| Crystal | Case | Method | Remark | Adsorption energy (negative if bound) [eV] |
|---|---|---|---|---|
| Cu(hfac)2 adsorbed on Al-terminated θ-CuAl2(001) precovered with 15.9 Al per nm² | 1.83 nm² cell, hfac: hexafluoroacetylacetonate | optB88-vdW//rev-vdW-DF2 | the same calculation in rev-vdW-DF2 missed its lab check on clean surfaces; it may split as it lands | -5.00 |